Simulation summary

Q: What does MS2 give for zinc-blende AlAs (space group F-43m, cubic) ((111) biaxial strain, ε = +1%)?
A: The hole effective mass mh* harmonically averaged over directions is 0.283 m_e, the E_strain is 2.453 meV/atom and the mean in-plane normal stress in the tension-positive convention is 1.683 GPa.

Task: estimate the GGA-PBEsol result for Li4MgZn3As4 (space group P-43m).
Answer: hole effective mass mh* harmonically averaged over directions 0.151 m_e, G_Hill 41.55 GPa, modulus of elasticity (Hill average) 100.3 GPa, ω_max(Γ) of the simulation cell 393.7 1/cm, mixing enthalpy with respect to F-43m LiZnAs and F-43m LiMgAs 13.08 meV/atom and ν (Hill average) 0.207

Q: What does GGA-PBEsol give for Li3Sb (space group Fm-3m) (-0.8% uniaxial strain along [110])?
A: The hole effective mass mh* harmonically averaged over directions is 0.278 m_e, the G_Hill is 28.18 GPa, the modulus of elasticity (Hill average) is 66.42 GPa, the E_strain is 0.239 meV/atom and the axial stress under uniaxial loading (tensile positive) is -0.520 GPa.

Experiment gives unstrained PbSe (halite, Fm-3m) a hole mass of 0.34 m_e.
Q: What does r²SCAN give for rock-salt PbSe (space group Fm-3m, cubic) (+1.2% [001] uniaxial strain)?
A: The hole effective mass mh* harmonically averaged over directions is 0.134 m_e, the E_strain is 1.554 meV/atom and the axial stress under uniaxial loading (tensile positive) is 1.401 GPa.